Simulation summary

| Compound | Space group | System | Functional | Remark | Result |
|---|---|---|---|---|---|
| NbW2Pt2Si6 | Cm | - | LDA | - | DOS within ~0.4 eV of E_F 0.453 states/eV per atom |
| Zr4AgZn | P4/mmm | neutral zinc on the zirconium site (13-fold site), 24-atom simulation cell | BEEF-vdW | - | DOS within ~0.4 eV of E_F 0.782 states/eV per atom |
| Ru4Ir5Co3 | P3m1 | copper-on-ruthenium substitution (site 1 of 4), with 25% copper | AM05 | - | DOS within ~0.4 eV of E_F 1.077 states/eV per atom; electron spin polarization in an energy window around E_F -4.36 %; net spin magnetization integrated over the cell 4.683 μB; largest local magnetic moment (spin contribution) 1.420 μB |
| TaPd6Te | P4/mmm | neutral C interstitial, 32-atom cell | LDA | - | DOS within ~0.4 eV of E_F 0.526 states/eV per atom |
| Mo9PtNiCu | P4mm | niobium-on-molybdenum substitution (next to 8 Mo and 4 Ni), site fraction 1/36 | r2SCAN+SOC | - | DOS within ~0.4 eV of E_F 0.756 states/eV per atom |
| LaTe2S | - | 2D slab | PBEsol | - | DOS within ~0.4 eV of E_F 0.169 states/eV per atom |
| CuAl5 | P-3m1 | manganese-on-copper substitution, site fraction 1/4 | PBEsol | - | DOS within ~0.4 eV of E_F 0.438 states/eV per atom; electron spin polarization in an energy window around E_F -4.65 %; net spin magnetization integrated over the cell 2.203 μB; largest local magnetic moment (spin contribution) 2.227 μB |
| Co2ZnGe | P4/mmm | - | r2SCAN | doubtful: the cells may be in different spin or electronic states, so their differences needn't come from the stated change | DOS within ~0.4 eV of E_F 0.573 states/eV per atom |
| TiNbRuAl5 | P4/mmm | - | r2SCAN | - | DOS within ~0.4 eV of E_F 0.611 states/eV per atom |
| Ni3Sn | I4/mmm | - | r2SCAN | - | DOS within ~0.4 eV of E_F 0.917 states/eV per atom |
| PdCoIn4 | P4/mmm | - | r2SCAN+rVV10 | - | DOS within ~0.4 eV of E_F 0.570 states/eV per atom |
| Sc3Ni7P4 | C2/m | platinum-on-nickel substitution (site 2 of 4), site fraction 1/14 | HSE06 | - | DOS within ~0.4 eV of E_F 0.393 states/eV per atom |
| Rh3Si | I4/mcm | - | HSE06 | - | DOS within ~0.4 eV of E_F 0.563 states/eV per atom |
| SrAg5 | F-43m | neutral Ag vacancy (16-fold site), 24-atom cell | HSE06 | - | DOS within ~0.4 eV of E_F 0.307 states/eV per atom |
| Sc3Ni8In | R3m | magnesium-on-indium substitution, site fraction 1/4 | PBEsol | - | DOS within ~0.4 eV of E_F 0.828 states/eV per atom |
| Pd3Au3Ga2 | P-62m | zinc-on-palladium substitution, site fraction 1/9 | HSE06 | - | DOS within ~0.4 eV of E_F 0.303 states/eV per atom |
| Rh3Ni4 | I4/mmm | - | LDA | - | DOS within ~0.4 eV of E_F 1.769 states/eV per atom; electron spin polarization in an energy window around E_F -13.59 %; largest local magnetic moment (spin contribution) 0.458 μB |
| Ni3Au2CuSn6 | P-3m1 | - | r2SCAN | - | DOS within ~0.4 eV of E_F 0.408 states/eV per atom |
| Y6NiIn2 | P-62m | lutetium-on-yttrium substitution (14-fold site), site fraction 1/18 | rev-vdW-DF2 | - | DOS within ~0.4 eV of E_F 1.328 states/eV per atom |
| W3MoSi2C6 | P3m1 | neutral carbon-site vacancy (site 6 of 6), 48-atom simulation cell | HSE06 | - | DOS within ~0.4 eV of E_F 0.336 states/eV per atom |
| NbMn2 | P6_3/mmc | - | r2SCAN | - | DOS within ~0.4 eV of E_F 1.377 states/eV per atom |
| CuMnZrS4 | Imma | neutral Cu-on-Zr antisite, 28-atom cell | r2SCAN | - | DOS within ~0.4 eV of E_F 0.354 states/eV per atom; electron spin polarization in an energy window around E_F 73.45 %; net spin magnetization integrated over the cell 13 μB; largest local magnetic moment (spin contribution) 3.810 μB |
| Ta2Mo9 | P-1 | - | LDA | - | DOS within ~0.4 eV of E_F 0.536 states/eV per atom |
| La2Pd4ZnAl3 | C222 | gallium-on-aluminum substitution (4-fold site), site fraction 1/9 | HSE06 | doubtful: it relaxed to a cell whose proportions differ from the given one's by over 8% | DOS within ~0.4 eV of E_F 0.454 states/eV per atom |